Simulation summary

alpha-quartz SiO2, P_O, charge +1, spin 1, about C1 symmetry, nucleus: O with 2 Si at 1.61 to 1.62 Å, 3.25 Å from the atom with the most spin
functional: HSE06
remark: the ground state is unsure
isotropic hyperfine parameter a for ¹⁷O: -5.40 MHz
A_dip(¹⁷O) (A∥ = A_iso + 2A_dip): -1.40 MHz
nuclear quadrupole coupling constant of ¹⁷O: -5.34 MHz
EFG asymmetry (Vxx − Vyy)/Vzz: 0.29
site spin magnetisation (Voronoi-cell integration): 0.025 electrons
spin-up minus spin-down s occupation in the atom's PAW sphere: 0.001 electrons

baddeleyite-type HfO2, Fe_Hf, charge -2, spin 2, about C1 symmetry, nucleus: O with 2 Hf at 1.98 to 2.05 Å and 1 Fe at 2.09 Å, 2.09 Å from the atom with the most spin
functional: PBEsol on HSE06 geometries
isotropic hyperfine parameter a for ¹⁷O: -10.9 MHz
A_dip(¹⁷O) (A∥ = A_iso + 2A_dip): -1.74 MHz
nuclear quadrupole coupling constant of ¹⁷O: -1.19 MHz
site spin magnetisation (Voronoi-cell integration): 0.057 electrons